Simulation summary

Q: What does r²SCAN+rVV10 give for La₄SbSe₃ [Cmmm]?
A: The enthalpy of formation is -2.1 eV/atom.

Task: estimate the r²SCAN+rVV10 result for Te2I2Br2 [P1].
Answer: enthalpy of formation -0.2 eV/atom